| Compound | Space group | Functional | Result |
|---|---|---|---|
| Zr2Fe2Co15 | R-3m | r²SCAN | mean Bader charge on zirconium atoms 1.69 e; mean Bader charge on iron atoms 0.25 e; mean Bader charge on cobalt atoms -0.26 e |
| MgCoRuO6 | P-31c | r2SCAN+U | mean Bader charge on magnesium atoms 1.78 e; mean Bader charge on cobalt atoms 1.57 e; mean Bader charge on ruthenium atoms 2.33 e; mean Bader charge on oxygen atoms -0.95 e |
| ZrTaCu2Ge4 | P4mm | r²SCAN | mean Bader charge on zirconium atoms 1.50 e; mean Bader charge on tantalum atoms 1.17 e; mean Bader charge on copper atoms -0.12 e; mean Bader charge on germanium atoms -0.61 e |
| NaNpPo2 | R-3m | r2SCAN+rVV10 | mean Bader charge on sodium atoms 0.85 e; mean Bader charge on neptunium atoms 1.59 e; mean Bader charge on polonium atoms -1.22 e |
| IrAu3Zn4 | P4/mmm | r²SCAN | mean Bader charge on iridium atoms -0.73 e; mean Bader charge on gold atoms -0.59 e; mean Bader charge on zinc atoms 0.63 e |
| CH3Br | Cmc21 | r2SCAN+rVV10 | mean Bader charge on carbon atoms -0.08 e; mean Bader charge on hydrogen atoms 0.09 e; mean Bader charge on bromine atoms -0.18 e |
| Ca6P2NBr3 | C2/m | r2SCAN+rVV10 | mean Bader charge on calcium atoms 1.45 e; mean Bader charge on phosphorus atoms -2.02 e; mean Bader charge on nitrogen atoms -2.06 e; mean Bader charge on bromine atoms -0.87 e |
| Pd4Pt5Al4 | I4/m | r²SCAN | mean Bader charge on palladium atoms -0.65 e; mean Bader charge on platinum atoms -1.18 e; mean Bader charge on aluminum atoms 2.12 e |